DFT results

Formula, Case, Method, Remark, Electric quadrupole coupling constant C_Q of the O-17 nucleus [MHz], η (EFG)
"InGaZnO4 (amorphous, low density, 5.53 g/cm³)", "O atom (bonded to 1 In and 3 Zn; 3.54 Å from the defect) at interstitial H (charge +1; as a hydroxyl; nearest metals In at 2.6 Å, In at 2.7 Å, Zn at 2.8 Å, Zn at 3.0 Å and In at 3.1 Å)", DFT (r2SCAN), such values missed their lab check; a learned potential made the glass, -1.68, 0.31